DFT results

(C5H9N4)(CH3O3S)·H2O (P-1, No. 2) by r2SCAN+rVV10 -> B0 12 GPa
Al7 N16 Ti8 Zr1 (P-1, No. 2) by DFT-r2SCAN -> B0 275 GPa
Ba5 I1 O15 Re3 (P6_3cm, No. 185) by r2SCAN+rVV10 -> B0 62 GPa
Co1 Fe4 (I4/mmm, No. 139) by r2SCAN+rVV10 -> B0 198 GPa